[DFT (r2SCAN)] Si (space group Fd-3m), interstitial S at the Lomer edge dislocation, Burgers vector 1/2⟨110⟩, line along ⟨110⟩, glide plane (001), core structure: 5/7 ring, one defect per 15.4 Å of line (remark: the crystal between the cell's cores is strongly sheared): d_min(S–X) in bulk, X = any neighboring atom, charge state 0 = 2.1 Å, Löwdin charge of S in the bulk, charge state 0 = -0.22 e, ΔV_rel (bulk, q = 0) = 18.8 Å³
[DFT (PBEsol)] copper (Cu) (space group Fm-3m, cubic), sulfur interstitial at the 60-degree dislocation with a 1/2⟨110⟩ Burgers vector, b = 1/2⟨110⟩, line direction ⟨110⟩, slip plane (111), defect spacing of 7.6 Å along the line: nearest-neighbor distance of S in the bulk = 2.07 Å, net charge on the sulfur atom from Löwdin population analysis, in the bulk = -0.63 e
[DFT (PBEsol)] ruthenium (Ru) (space group P6_3/mmc, hexagonal), sulfur interstitial at an ⟨a⟩ edge dislocation with {10-10} glide plane, dislocation with 1/3⟨11-20⟩ Burgers vector on the (1-100) slip plane, line sense along [0001], supercell length 8.5 Å per defect along the line: distance between S and its closest neighboring atom at the core = 2.18 Å, Löwdin charge on S at the dislocation core = 0.19 e, distance of the lowest-energy site from the dislocation core centre = 1.7 Å, ΔV/V (Voronoi) of its most favorable site in the clean core = 8.8 %
[DFT (r2SCAN)] gallium arsenide (GaAs) (space group F-43m, cubic), S_As at the As core of the 90° Shockley partial dislocation, Burgers vector 1/6⟨112⟩, line along ⟨110⟩, glide plane (111), core structure: glide set, with the double-period reconstruction, one defect per 16.0 Å of line: d_min(S–X) in bulk, X = any neighboring atom, charge state +1 = 2.49 Å, Löwdin charge of S in the bulk, charge state +1 = -0.10 e
[DFT (PBEsol)] tungsten (W) (space group Im-3m, cubic), sulfur replacing tungsten at the pure screw (1/2)⟨111⟩ dislocation, dislocation with b = 1/2⟨111⟩ lying along ⟨111⟩, defect–image distance 8.2 Å along the line: nearest-neighbor distance of S in the bulk = 2.48 Å, net charge on the sulfur atom from Löwdin population analysis, in the bulk = 0.04 e
[DFT (PBEsol)] Mo (space group Im-3m), interstitial S at the 1/2⟨111⟩ edge dislocation, Burgers vector 1/2⟨111⟩, line along ⟨112⟩, glide plane (110), one defect per 7.7 Å of line: nearest-neighbor distance of S in the bulk = 2.14 Å, net charge on the sulfur atom from Löwdin population analysis, in the bulk = 0.30 e